DFT results

At the GGA-PBEsol level, In3O4I (space group P4/mmm, tetragonal) shows a ΔH_f of -1.22 eV per atom.

At the r²SCAN+rVV10 level, Sn2MgGeO4 (space group Cm, monoclinic) (remark: doubtful: it includes the strain energy of another functional's geometry) shows a ΔH_f of -1.55 eV per atom.

At the revPBE level, Sn2AlAgLi4 (space group C2/m, monoclinic) shows a ΔH_f of -0.23 eV per atom.

According to GGA-PBE, TaHfC2 (space group P-4m2, tetragonal) (remark: doubtful: it includes the strain energy of another functional's geometry) has a ΔH_f of -0.27 eV per atom.

At the AM05 level, FeRuTi2O6 (space group R3, rhombohedral) shows a ΔH_f of -2.11 eV per atom.

According to MACE-MPA-0 (machine-learned potential), ScAlO3 (space group R3c) has a ΔH_f of -3.39 eV per atom.

At the GGA-PBE level, Pb5Ge7 (space group P3, trigonal) shows a ΔH_f of 0.26 eV per atom.

At the GGA-PBEsol level, NbZrN2 (space group P-6m2) shows a ΔH_f of -1.61 eV per atom.

According to GGA-PBE, ordered InAs0.5Sb0.5 (space group R3m, rhombohedral) has a ΔH_f of -0.16 eV per atom.

According to LDA, NbZrSi2 (space group Pmmm, orthorhombic) (remark: doubtful: it includes the strain energy of another functional's geometry) has a ΔH_f of -0.49 eV per atom.

According to GGA-PBEsol, Ta2ScYO8 (space group P2, monoclinic) has a ΔH_f of -3.31 eV per atom.

At the GGA-PBEsol level, NbTiN2 (space group Pmm2, orthorhombic) shows a ΔH_f of -1.48 eV per atom.

According to GGA-PBE, Ru2B3 (space group P63/mmc) has a ΔH_f of -0.32 eV per atom.

According to PET-OMAD-S (machine-learned potential), GeC (germanium carbide) (space group P63/mmc, hexagonal) (remark: doubtful: it includes the strain energy of another functional's geometry) has a ΔH_f of 1.31 eV per atom.

At the r²SCAN level, rock-salt LaP (space group Fm-3m) (remark: doubtful: it includes the strain energy of another functional's geometry) shows a ΔH_f of -1.83 eV per atom. Experimentally, it has a formation enthalpy of -72.2 kcal/mol, or -1.57 eV/atom (NaCl type).

According to rSCAN, SnNiCo (space group P3m1, trigonal) (remark: doubtful: it includes the strain energy of another functional's geometry) has a ΔH_f of 0.05 eV per atom.